Simulation summary

Within MACE-MPA-0 (machine-learned potential), ScRuP (space group P-62m) is found to have a volume of 15.1 Å³/atom.